Calculated properties

We ran DFT-PBE on Fe3GaO6 (space group R3) (biaxial ε_∥ = +1%, (0001) plane) and found that its lattice strain Δd/d_0 of the (0001) planes is -0.862 %. When SnPt2Sb2Te6 (space group R3m) (-1% biaxial strain in the (0001) plane) is calculated with rev-vdW-DF2, the lattice strain Δd/d_0 of the (0001) planes is 1.470 %. When Cr4AlSnC2 (space group P-6m2) (+1.2% biaxial strain in the (0001) plane) is calculated with DFT-PBEsol, the lattice strain Δd/d_0 of the (0001) planes is -0.842 %. When VAl3O6 (space group R3) (biaxial ε_∥ = +1%, (0001) plane) is calculated with DFT-PBE, the lattice strain Δd/d_0 of the (0001) planes is -0.625 %. We ran DFT-PBEsol on IrCo7 (space group P-6m2) (biaxial ε_∥ = +1.5%, (0001) plane) and found that its lattice strain Δd/d_0 of the (0001) planes is -0.882 %. When ZrTiNb2N4 (space group R3m) (biaxial ε_∥ = +1%, (0001) plane) is calculated with DFT-r2SCAN, the lattice strain Δd/d_0 of the (0001) planes is -0.899 %. When melonite (nickel ditelluride) (biaxial ε_∥ = +2%, (0001) plane) is calculated with PBE+D3(BJ), the lattice strain Δd/d_0 of the (0001) planes is -2.065 %. When LiBiTi2O6 (space group R3) (biaxial ε_∥ = +1%, (0001) plane) is calculated with DFT-r2SCAN, the lattice strain Δd/d_0 of the (0001) planes is -0.451 %. When Al2O3 (space group R3m) (-1% biaxial strain in the (0001) plane) is calculated with DFT-PBE, the lattice strain Δd/d_0 of the (0001) planes is 0.495 %. When Li2SbOF5 (space group P31) (-1.6% biaxial strain in the (0001) plane) is calculated with DFT-PBE, the lattice strain Δd/d_0 of the (0001) planes is 0.739 %. When CdZn5O6 (space group P3m1) (biaxial ε_∥ = -0.5%, (0001) plane) is calculated with DFT-PBE, the lattice strain Δd/d_0 of the (0001) planes is 0.451 %. When Y3Ni13B2 (space group P6/mmm) (biaxial ε_∥ = +1%, (0001) plane) is calculated with DFT-PBEsol, the lattice strain Δd/d_0 of the (0001) planes is -0.700 %.